Formula & Case & Method & Remark & Result \\
\hline
amorphous Si3N4, surface groups: 4.3 NH2/nm² + 4.3 NH/nm² & reaction N-H* + Ru(EtCp)2 → N-Ru(EtCp)* + EtCpH (Ru(EtCp)2 = bis(ethylcyclopentadienyl)ruthenium) at a full inhibitor layer of butylamine (bound by BuNH2 → C4H11N*; 1.7 per nm²), less one molecule per cell,, cell footprint 1.16 nm², gas pressure set to 10 Pa & transition-state theory on HSE06-D3(BJ)//r2SCAN+rVV10 & not checked against measurements; an unconfirmed saddle; its edge-sharing tetrahedra may be unusually reactive; one patch of a glass that a learned potential made; the slab has a lower form; with estimated vibrations & Arrhenius Ea of the reaction from the adsorbed state at 250 °C 2.73 eV; common logarithm of the forward reaction rate coefficient (per second, from the adsorbed state) at 250 °C -13.4; log10(k_rev/s⁻¹) at 250 °C 10.8; log10 of the reactive sticking probability at 250 °C -21.9 \\
a-SiO2 with an OH site density of 4.1 sites/nm² & reaction Ru(acac)2(CO)2 → Ru(acac)2(CO)* + CO (Ru(acac)2(CO)2 = bis(acetylacetonato)dicarbonylruthenium) at a full inhibitor layer of acetic acid (bound by AcOH + OH* → C2H3O2* + H2O; 3.4 per nm²), cell footprint 1.45 nm², gas pressure set to 10 Pa & transition-state theory on optB88-vdW//r2SCAN+rVV10 & not checked against measurements; an unconfirmed saddle; crowded by its periodic images; one patch of a glass that a learned potential made; the slab has a lower form; with estimated vibrations & Arrhenius Ea of the reaction from the adsorbed state at 250 °C 2.10 eV; common logarithm of the forward reaction rate coefficient (per second, from the adsorbed state) at 250 °C -9.2 \\